Calculated properties

At the r2SCAN+rVV10 level, a C atom (in C2H5S; bonded to 3 H and C) of reacted EtSH (split into C2H5S (on Si) and H (on O)) on dried amorphous SiO2, with strained, exposed Si and 1.4 free OH per nm² (coverage 0.69 per nm²) (remark: one small patch, and a learned potential made the glass; the surface is metastable, as it has a lower form; other products may be lower) shows an internuclear distance of the carbon-hydrogen bond of 1.09 Å, an interatomic distance between bonded C atoms of 1.51 Å and a height z (z = 0 at the top heavy atom of the adsorbate-free surface) of -0.8 Å.

According to RPBE at r2SCAN's lattice, the carbon–hydrogen complex (C_{O}–H_{i}) in α-Al2O3 (charge +1, C1 symmetry) has a C–H bond length at the defect of 1.085 Å.

At the r2SCAN+rVV10 level, a C atom (in C6H12; bonded to H and 2 C, and to Ru of the surface; C-C 1.49 to 1.54 Å, C-surface Ru 2.17 Å) of reacted 3-hexyne (turned into C6H11 (with H from the slab, on H and Ru)) on 1 ML H(fcc)/Ru(0001) (coverage 0.99 per nm²) (remark: other products may be lower) shows an internuclear distance of the carbon-hydrogen bond of 1.14 Å and a height z (z = 0 at the top heavy atom of the adsorbate-free surface) of 2.0 Å.

According to r2SCAN+rVV10, a C atom (bonded to 3 H and C; one of 2 alike) of intact adsorbed acetylacetone (enol) on fluorinated monoclinic HfO2(-111), with 18.3 F per nm² (coverage 0.76 per nm²) (remark: the surface is metastable, as it has a lower form; a bond of the surface opens) has an internuclear distance of the carbon-hydrogen bond of 1.09 Å, an interatomic distance between bonded C atoms of 1.49 Å and a height z (z = 0 at the top heavy atom of the adsorbate-free surface) of 2.4 Å.